IrPtTe6 (space group R-3, #148), (11-20) face, 13.1-Å-thick slab by DFT-HSE06 → work function 4.6 eV
MgHf4Zn5 (space group P4/mmm), (110) surface, 4.6 Å film by DFT-HSE06 → work function 4.0 eV
RhPt5 (space group Cmmm, #65), (100) face, 9.7-Å-thick slab by DFT-PBEsol → work function 5.7 eV
Ti2CrAg (space group P4/mmm, #123), (110) face, 4.3-Å-thick slab by MS0 → work function 4.0 eV
RuCo5Al6 (space group Cmmm, #65), (010) face, 18.1-Å-thick slab by DFT-r2SCAN → work function 4.9 eV
HfRuPdGa (space group I-4m2, #119), (100) face, 6.3-Å-thick slab by DFT-r2SCAN → work function 4.2 eV
TaV2Si6 (space group C222, #21), (001) face, 12.8-Å-thick slab by DFT-r2SCAN → work function 4.3 eV
Ag4Cu (space group Cmcm, #63), (100) face, 5.9-Å-thick slab by DFT-PBEsol → work function 4.4 eV